Simulation summary

Calculations on the gas-phase electron-impact dissociative ionization SnH₂(OH) + e⁻ → OH⁺ + SnH₂ + 2e⁻ with PBE0-D3(BJ)//ωB97X-D3(BJ) (remark: not checked against measurements) yield a thermodynamic energy threshold E_thr at 0 K of 15.67 eV.
Calculations on a free pair of neutral neon and lanthanum atoms (lowest electronic state found) with scalar-relativistic r²SCAN yield a gap from the lowest to the next electron configuration found with the atoms 1.2 Å apart of 0.09 eV, a gap from the lowest to the next electron configuration found with the atoms 1.3 Å apart of 0.09 eV, a gap from the lowest to the next electron configuration found with the atoms 1.4 Å apart of 0.06 eV, a gap from the lowest to the next electron configuration found with the atoms 1.5 Å apart of 0.05 eV, a gap from the lowest to the next electron configuration found with the atoms 1.6 Å apart of 0.05 eV and a gap from the lowest to the next electron configuration found with the atoms 1.8 Å apart of 0.11 eV.
Calculations on the fcc Cu(111) / Al3-terminated C15 Al2La(111) junction (listed from the bottom up, matched at 16:3 surface cells, strained by up to 0.8%, each crystal's close-packed rows turned from the last one's by 30°) with DFT (r2SCAN) (remark: an idealized interface; a lower structure may exist) yield a net Bader charge per unit area of the lower Cu of -6.3 e/nm² and a net Bader charge per area σ_Bader of the upper Al₂La of 6.3 e/nm².
Calculations on the dissociation of Mo(NH₃)Cl₃* into MoCl₃* and NH₃* on Mo/N-terminated β-Mo₂N(001) with harmonic transition-state theory on optB88-vdW//rev-vdW-DF2 (remark: the same calculation in rev-vdW-DF2 missed its lab check on barriers; the program warned about an electronic state; the barrier may be far too high, as the path may not begin at the reactant's lowest pose) yield a lg(k_rev/s⁻¹) at 300 °C, site-normalised, unit coverages of 6.0.
Calculations on magnesium- and molybdenum-codoped wurtzite AlN, with 6.25% and 2.08% of cation sites occupied, respectively (stress-free, one quasi-random Al44Mg3MoN48 cell, single domain) with DFT (LDA) (remark: not checked against measurements) yield a piezoelectric stress coefficient e33 of 1.84 C m⁻², a piezoelectric stress coefficient e31 of -0.68 C m⁻², a piezoelectric stress coefficient e15 of -0.34 C m⁻² and a clamped-film piezoelectric coefficient e31,f of -1.33 C m⁻².
With r²SCAN with half a core hole, we obtain for an O atom (neighbours Ga at 1.88 Å (which has 5 O), In at 2.05 Å (6 O), In at 2.32 Å (7 O)) in a-In-Ga-O (cation ratio In:Ga = 1:1) (defect-free, quenched sample 1, 1 eV broadening, energy scale calibrated to ZnO's measured peak) (remark: such values missed their lab check; a learned potential made the glass) an O K-edge absorption onset at a cross section of 0.25 Mb of 531.29 eV, an E_centroid (O K-edge XAS, 528–548 eV) of 538.44 eV, an energy of the 1st of 4 peaks in the oxygen K-edge X-ray absorption spectrum of 533.4 eV, an energy position of oxygen K-edge XANES peak 2 of 4 of 535.3 eV, an O K-edge XANES peak position (peak 3 of 4) of 538.2 eV and an energy position of peak 4 of 4 in the O K-edge X-ray absorption near-edge structure of 541.5 eV.
With hybrid DFT (HSE06), we obtain for a pair made of C-site Cl and a F interstitial defect in 4H-SiC in P6₃mc (in its lowest form at each charge) (remark: not checked against measurements) an algebraically smallest eigenvalue of P_ij, the elastic dipole tensor, in the +2 charge state with E_F at the valence-band edge (positive if the crystal expands) of 19.2 eV, an intermediate principal double-force moment of the defect (elastic dipole, positive = expansive), charge +2, Fermi level at the top of the valence band of 25.2 eV and a P_max(q = +2, E_F = E_VBM), largest eigenvalue of the elastic dipole tensor (positive = expansion) of 31.6 eV.
Calculations on Zr-N scission by HF₂⁻ at an oxidized Zr nitride surface (aqueous, cluster model Zr(OH)₃-NHZr(OH)₃) (3 further explicit waters, etchant at 1 mol/L, a path on which the metal first binds the new group) with LC-ωPBE-D3(BJ)/SMD//B3LYP-D4 (remark: this method missed its lab check; includes the metal's uptake of water; the metal may hold too few waters; forms with a further bridge, which can be much lower, were left out) yield a G(reactant complex) − G(separated reactants) at 25 °C of -100.0 kJ mol⁻¹, a ΔG of TS1 for Zr-F bond formation at 25 °C with respect to the separate reactants of -86.0 kJ mol⁻¹, a ΔG for forming the first intermediate, with the bond unbroken and a new non-water ligand on the metal, from the separate reactants at 25 °C of -155.6 kJ mol⁻¹, a Gibbs energy of the Zr–F bond-forming transition state (TS2) at 25 °C measured from the reactants at infinite separation of -133.2 kJ mol⁻¹, a G(INT2) − G(separated reactants) at 25 °C (bond intact, new non-aqua ligand on the metal) of -209.7 kJ mol⁻¹ and a ΔG(separated reactants → product complex) at 25 °C of -207.6 kJ mol⁻¹.
Calculations on a surface Mo atom (bonded to 2 O and 10 Mo, and to C of the adsorbate; 1.1 Å below the adsorbate-free surface's top heavy atom) beside reacted AlMe3 (split into C2H6Al (on O) and CH3 (on Mo)) on Mo(110) with one threefold-site O atom per two top-layer Mo atoms (2×1 periodicity) (coverage 0.89 per nm²) with r²SCAN+rVV10 (remark: other products may be lower) yield a min. Mo-O bond distance of 2.05 Å, a max. Mo-O bond distance of 2.20 Å, a shortest Mo–Mo bond length of 2.61 Å, a longest Mo-Mo bond distance of 3.20 Å and an interatomic distance of the Mo-C bond (substrate to adsorbate) of 2.43 Å.
Calculations on a surface Al atom (bonded to 3 N, and to C of the adsorbate; 0.1 Å below the adsorbate-free surface's top heavy atom) beside the adsorbed product of the step SiMe3(NMe2) → SiMe3* + NMe2* on bare, unpassivated (101̄0) AlN (coverage 1.08 per nm²) with PBEsol ΔSCF on r²SCAN+rVV10 geometries (remark: its lab check passed, but had no case like this; its calibration, in a metal, may not carry over; the product may have lower forms) yield a BE(Al 2p3/2) relative to E_vac of the surface prior to adsorption (single-line experimental calibration) of 78.09 eV.
With PBE0-D3(BJ)//ωB97X-D3(BJ), we obtain for the dissociation of HNSi into NH and Si in the gas phase (parent molecule: iminosilylene) (remark: not checked against measurements) a BDE at 0 K of 6.25 eV.
Calculations on the reaction H(g) → H(surface) on initially unpassivated silicon (111), 2×2 adatom model with rest atoms, after adsorbing 10.4 hydrogen atoms per nm² (1.53 nm² cell) with r²SCAN+rVV10 (remark: this method missed its lab check on metals; a rebuilt layer, which a real surface needn't reach) yield a ΔE_r averaged over coverage from 0 to this value of -3.13 eV.
With DFT (r2SCAN), we obtain for a Ga atom (bonded to 4 O; 3.68 Å from the defect) at an O vacancy holding one H (charge -1; as H on metal; the missing O was bonded to 2 In and 1 Zn; nearest metals In at 1.9 Å, In at 2.0 Å, In at 2.6 Å, Ga at 3.2 Å and Ga at 3.3 Å) in amorphous InGaZnO₄ generated with a cooling rate of 270 K/ps (remark: not checked against measurements; a learned potential made the glass; metals trap two of the electrons, and in HSE06 such forms are almost never as stable as charge +1; includes a lasting rearrangement of the glass; without the cell's charged background, about 0.2 eV higher per unit of positive charge; with the core hole its sign may differ) a Ga 1s binding energy shift in the initial-state approximation, relative to the Ga mean in the pristine film of -0.16 eV and an initial-state Ga 1s core-level binding energy shift relative to the same atom in the defect-free structure of -0.07 eV.
Calculations on (Sc, F) co-doped rutile TiO₂ with 1 Sc replacing Ti and 1 F replacing O in 16 formula units (lowest arrangement found, stress-free, space group Cm, the ideal rutile cell's axes a ≤ b) with DFT-PBEsol (remark: not checked against measurements) yield a unit cell parameter a of 4.609 Å, a length of lattice vector b of 4.609 Å, a c of 2.956 Å, a formula-unit volume of 31.40 Å³ and a max(abs(α − 90°), abs(β − 90°), abs(γ − 90°)) of 0.3 degrees.
With ωB97M-V/C-PCM//B3LYP-D4, we obtain for H₃PO₄-mediated Si–N bond cleavage in the Si(NH₂)₃-NHSi(OH)₃ cluster model of SiN_x in water (3 further explicit waters, etchant at 1 mol/L, associative path) (remark: this method missed its lab check) a G(reactant complex) − G(separated reactants) at 25 °C of -19.5 kJ mol⁻¹, a G_rel of the Si–O bond-forming, H-transfer transition state TS1 (25 °C, zero at separated reactants) of 1.4 kJ mol⁻¹, a Gibbs energy change from the separated reactants to the first intermediate (adduct) at 25 °C of -80.4 kJ mol⁻¹, a Gibbs free energy change from the isolated reactants to the second transition state (hydrogen transfer) at 25 °C of -16.8 kJ mol⁻¹, a ΔG(separated reactants → adduct Int2) at 25 °C of -32.9 kJ mol⁻¹ and a Gibbs free energy of the third intermediate (adduct) relative to the separated reactants at 25 °C of -49.9 kJ mol⁻¹.
With r²SCAN+rVV10, we obtain for the 180° DW on (110) in o-Hf₀.₅Zr₀.₅O₂ (Pca21) (with the tetragonal pattern reversed and the polar layers in register, cations ordered in planes that alternate along c) (remark: not checked against measurements) a theoretical E_g (of a single domain, on the supercell's k-mesh) of 4.5 eV, a theoretical E_g (with the walls, on the supercell's k-mesh) of 4.5 eV, an upward shift of the valence band top from its single-domain position of -0.02 eV and a conduction band minimum relative to that of a single domain of 0.00 eV.
With LAK + Landauer transport, we obtain for interstitial B at the (011) twin boundary in C54 TiSi2 (3.53 solute atoms per nm², with a the shortest axis and c the longest) (remark: the same calculation in r2SCAN missed its lab check on pure metals' clean boundaries; may not be converged) a segregation-induced change in GB specific resistance of 1.12 fΩ m², an area-normalized resistance of 1.94 fΩ m², a mean electron reflectance of 54.4 % and an area-normalised Landauer conductance, G/A of 0.2807 ×10¹⁵ S/m².
Calculations on an O atom (neighbours Ga at 1.81 Å (which has 4 O), Zn at 1.93 Å (4 O), In at 2.12 Å (6 O)) in amorphous indium gallium zinc oxide with an atomic ratio of In:Ga:Zn = 2:1:1 (defect-free, quenched sample 4, rearranged to a lower form, 1 eV broadening, energy scale calibrated to ZnO's measured peak) with r²SCAN with a full core hole (remark: such values missed their lab check; a learned potential made the glass) yield an O K-edge absorption onset at a cross section of 0.25 Mb of 531.93 eV, an E_centroid (O K-edge XAS, 528–548 eV) of 538.43 eV, an energy of the 1st of 2 peaks in the oxygen K-edge X-ray absorption spectrum of 534.2 eV and an energy position of oxygen K-edge XANES peak 2 of 2 of 543.3 eV.
Calculations on a kink in the close-packed steps (A and B in turn) on the (0001) surface of Ru in P63/mmc (unreconstructed, from the vicinal (-1 3 -2 18) surface with kinks 6.7 Å apart and terraces 8.4 Å wide, mean of the A and B steps) with RPBE on rescaled PBEsol geometries (remark: the same calculation in r2SCAN+rVV10 missed its lab check) yield an E_kink of 265 meV, an estimated mean kink–kink distance for noninteracting thermal kinks at T = 25 °C of 4100 nm, an estimated mean kink–kink distance for noninteracting thermal kinks at T = 200 °C of 90 nm and an estimated mean kink–kink distance for noninteracting thermal kinks at T = 400 °C of 13 nm.
Calculations on an O atom (of a hydroxyl; neighbours In at 2.15 Å (which has 6 O), In at 2.16 Å (5 O), In at 2.64 Å (6 O); H at 0.970 Å; 0.97 Å from the defect) at interstitial H (charge +1; as a hydroxyl; nearest metals In at 2.5 Å, In at 2.6 Å, In at 2.9 Å, In at 3.2 Å and Zn at 3.2 Å) in amorphous In-Zn oxide (In:Zn = 1:1) with HSE06 on r²SCAN geometries (remark: such values missed their lab check; a learned potential made the glass; includes a lasting rearrangement of the glass) yield a ¹⁷O C_Q of -6.24 MHz and an EFG asymmetry parameter η of 0.64.
With r²SCAN + defect scattering theory, we obtain for off-center B on Mo's site in Mo₃Si in Pm3̄n (remark: not checked against measurements; another form has nearly the same energy) a Δρ_0/c in the dilute limit of 15.4 μΩ cm per at.%.
Calculations on an O atom (bonded to 3 Al at 1.74 to 1.92 Å; 3.1 Å from the defect's centre; 3.5 Å into the amorphous Al2O3 from the electrode's outer plane) at interstitial N (1.3 Å outside the electrode's outer plane) in a stack of Mo(110)/a-Al₂O₃/Mo(110) stack with 6.2 extra O atoms per nm² with LAK ΔSCF on r²SCAN geometries (remark: atoms' shifts narrowly missed their lab check; one small model of the interface; the stack has a lower, rebuilt form; includes a wider rearrangement of the stack; the shift's zero is unsure by a few tenths of an eV) yield an O 1s CLS vs. the mean BE 3–5.5 Å from the metal in defect-free a-Al₂O₃ of -0.40 eV.
Calculations on the (Ge)(O)(Si)Si• center plus F near the interface between HfO₂/SiO₂ and Si₀.₅Ge₀.₅(001) epitaxially strained to Si (0.4 Å into the Si0.5Ge0.5 from interface 4, the lower (001) face of Si0.5Ge0.5 against SiO2) with DFT (r2SCAN) (remark: one site in one model; the site was built around H, so may be tight; a lower structure may be missing; not checked against measurements) yield a binding energy (positive if bound) relative to interstitial F 6.6 Å into the Si0.5Ge0.5 (Fermi level at the VBM of Si0.5Ge0.5) of 3.46 eV, a binding energy (positive if bound) relative to interstitial F 6.6 Å into the Si0.5Ge0.5 (Fermi level at mid-gap of Si0.5Ge0.5) of 3.47 eV and a binding energy (positive if bound) relative to interstitial F 6.6 Å into the Si0.5Ge0.5 (Fermi level at the CBM of Si0.5Ge0.5) of 3.15 eV.
With ωB97M-V//PBE0-D3(BJ), we obtain for the gas-phase reaction Al(iPr-amd)I2 → Al(CH3)I2 + CH3CH(CH3)NC(CH3)NCHCH3 (iPr-amd: N,N'-diisopropylacetamidinate) (remark: this method missed its lab check on main-group barriers; the saddle lies below the separated products; a bond opens before this saddle, over an unknown barrier) an enthalpy of activation at 298 K for a single step of 261.7 kJ mol⁻¹.